{"compound": "clean (110) surface of molybdenum", "system": "surface Mo atom (bonded to H and 10 Mo, and to B of the adsorbate; 0.1 Å above the adsorbate-free surface's top heavy atom; one of 3 alike) beside reacted B2H6 (split into B2H5 (on Mo) and H (on Mo)), coverage 0.89 × 10¹⁴ cm⁻²", "method": "RPBE ΔSCF on r2SCAN+rVV10 geometries", "remark": "its lab check passed, but had no case like this; other products may be lower", "core-level Mo 3d5/2 binding energy (from the Fermi level, calibrated to one measured line) [eV]": 227.81, "core-level Mo 3d5/2 binding-energy shift (relative to the substrate's own line) [eV]": -0.09}